* TaW3Se8 (Pmm2, #25): rev-vdW-DF2 density of states within about 0.4 eV of the Fermi level 0.310 states/eV per atom